First-principles data

## zinc-blende boron nitride, substitutional As impurity at the N site, neutral
r2SCAN meta-GGA results
As displacement from the ideal lattice site: 0.00 Å